TiNbCrN3 (P-3m1), P-3m1 order with 33% unlike pairs by PET-OMat-S (machine-learned potential) → polycrystalline shear wave velocity 4.244 km/s, θ_D from elastic constants 660.3 K
WC-type NbN (P-6m2, No. 187), under 9 GPa by AM05 → calculated band gap 0.00 eV; vs experiment: NbN (phase not stated) at ambient pressure: band gap 0 eV (a metal, no gap)
orthorhombic ordered TiSi0.75Ge0.25 (Fmmm, No. 69) by LAK (remark: doubtful: it includes the strain energy of another functional's geometry) → formation energy -0.40 eV/atom
trigonal ordered Sn0.25Si1.25Ge0.5C (P3m1, No. 156) by GFN1-xTB (tight binding) → DOS within ~0.4 eV of E_F 0.141 states/eV per atom
monoclinic InB3O6 (C2, No. 5), using the BiB3O6 cell parameters by GGA-PBE (remark: without LO-TO splitting) → maximum zone-center phonon frequency (no LO-TO splitting) 1366 cm-1
monoclinic HfPtS4 (P2/m, No. 10) by r²SCAN (remark: doubtful: it includes the strain energy of another functional's geometry) → formation energy -1.05 eV/atom
orthorhombic ordered SrHf0.5Ti0.5O3 (Amm2, No. 38) by SevenNet-0 (machine-learned potential) → Hill shear modulus 72.94 GPa, polycrystalline Young's modulus (Hill) 184.6 GPa, Voigt-Reuss-Hill Poisson ratio ν_VRH 0.265, longitudinal acoustic velocity (polycrystalline average) 6.096 km/s, polycrystalline shear wave velocity 3.446 km/s, θ_D from elastic constants 479.8 K
W3Ag (P2/m) by MACE-MPA-0 (machine-learned potential) → lowest Γ-point phonon frequency excluding acoustic modes (imaginary reported as negative) 48.49 cm-1
tetragonal ordered GaSb0.5P0.5As (I-4m2, No. 119), using the Ga2AlPAs2 cell parameters by r²SCAN → calculated band gap 0.00 eV
BeLa2As2Te (P-6m2) by GGA-PBEsol → average volume per atom 32.8 Å³ per atom
Hg3Cd3STe5 (Pmmm) by rVV10 → DOS within ~0.4 eV of E_F 0.387 states/eV per atom
CoAu2Cu (C2/m) by SCAN → total magnetic moment per atom 0.48 μ_B/atom
rhombohedral ordered Ge0.25Si0.75 (R3m, No. 160) by RPBE → calculated band gap 0.60 eV
orthorhombic PdAg2ZnAl4 (Amm2, No. 38), (010) in-plane biaxial strain of -1.6% by GGA-PBEsol → DOS within ~0.2 eV of E_F 0.222 states/eV per atom, avg. in-plane stress (+ = tension) -1.266 GPa
monoclinic Cu2Ag5In3 (Pm, No. 6) by MACE-MPA-0 (machine-learned potential) → average volume per atom 19.3 Å³ per atom
Cr2AlNbSe6 (R3) by GGA-PBEsol → total magnetic moment per atom 0.40 μ_B/atom